Calculated properties

r²SCAN gives MgCu$_3$Ga$_2$(10$\bar{1}$0) surface [P6$_3$/mmc, No. 194] (d$_{slab}$ = 7.2 Å) a surface energy per unit area of 1.36 J m⁻².
r²SCAN+D3(BJ) gives Ta$_3$O$_7$F(010) surface [Cmmm, No. 65] (d$_{slab}$ = 5.3 Å) a surface energy per unit area of 1.71 J m⁻².
mBEEF gives the (10-10) surface of Cs2PbF6 [P-3m1] (11.1 Å film) (remark: doubtful: it includes the strain energy of another functional's geometry) a surface energy per unit area of 0.21 J m⁻².
PET-OMat-S (machine-learned potential) predicts that Fe$_4$PtNi(110) surface [Pmmm, No. 47] (d$_{slab}$ = 4.2 Å) (remark: doubtful) has a surface energy per unit area of 1.90 J m⁻².
SevenNet-0 (machine-learned potential) gives the (100) surface of TaRh [Pmma] (13.6 Å film) a surface energy per unit area of 1.71 J m⁻².
SOGGA predicts that RuIr$_2$NiAl$_4$(110) surface [P4mm, No. 99] (d$_{slab}$ = 4.2 Å) (remark: doubtful: it includes the strain energy of another functional's geometry) has a surface energy per unit area of 2.57 J m⁻².
HSE06 predicts that CdZn$_2$S$_3$(100) surface [Imm2, No. 44] (d$_{slab}$ = 7.7 Å) has a surface energy per unit area of 0.42 J m⁻².
r²SCAN+SOC predicts that the (110) surface of Ta8Sn [I4/mmm] (6.9 Å film) has a surface energy per unit area of 3.07 J m⁻².